Computed values

formula	symmetry	system	method	Mössbauer quadrupole splitting of gold [mm/s]	principal EFG component Vzz at the Au site [×10²¹ V/m²]	EFG asymmetry parameter η at the Au site
Ba3NiAu	C2/m	197Au Mössbauer spectrum	r2SCAN+rVV10	0.86	8.05	0.24